Crystal; Space group; Case; Theory; Mean outward displacement of first-shell atoms from the defect site [Å]; Maximum change in position of a host atom [Å]
Nb3Te5; P1; neutral Te vacancy (site 7 of 10), 32-atom cell; r²SCAN; -0.035; 0.149
LaMnRuC2; No. 119; neutral manganese-site vacancy, 25 atoms per supercell; r²SCAN; 0.320; 0.328
SnGe3; No. 160; neutral antisite germanium on the tin sublattice (site 1 of 2), 32 atoms per supercell; r²SCAN; -0.118; 0.156
LaNi4Cu; No. 187; neutral copper-site vacancy, 36 atoms per supercell; r²SCAN; 0.004; 0.252
CaYSeS; No. 160; neutral selenium-site vacancy, 28 atoms per supercell; r²SCAN; -0.043; 0.064
CaCuAs; P31m; neutral Ca vacancy, 27-atom cell; r²SCAN; -0.056; 0.166
InNiSb; No. 216; neutral antisite antimony on the nickel sublattice, 24 atoms per supercell; r²SCAN; 0.225; 0.268
InAlBSb3; Imm2; neutral Al vacancy, 30-atom cell; r²SCAN; -0.341; 0.443
Y2ScAlN4; I-4; neutral Al vacancy, 40-atom cell; r²SCAN; 0.500; 0.541
YSc2AlN4; C2/m; neutral Y-on-Al antisite, 32-atom cell; r²SCAN; 0.135; 0.156
In2GaSb3; No. 4; neutral indium-site vacancy (site 2 of 2), 24 atoms per supercell; r²SCAN; -0.268; 0.337
K3NiO2; P41212; neutral O vacancy, 24-atom cell; r²SCAN; 0.009; 0.777